Computed values

interstitial H near the SiO2/Si0.75Ge0.25(110) interface, with the Si0.75Ge0.25 strained to Si, d = 2.2 Å from interface 1 into Si0.75Ge0.25, q = +1: 2 Si neighbours, q = -1: 1 Si neighbours by HSE06 (remark: one site in one model; this method missed its lab check) => vertical transition level relative to the valence band maximum of Si0.75Ge0.25, q = 0 → -1 1.08 eV, structural relaxation energy after vertical charging, q = 0 to q = -1 0.42 eV, vertical transition level relative to the valence band maximum of Si0.75Ge0.25, q = -1 → 0 0.18 eV, structural relaxation energy after vertical charging, q = -1 to q = 0 0.48 eV, offset ΔQ of the potential energy minima in the configuration coordinate diagram, 0/-1 3.5 amu^½ Å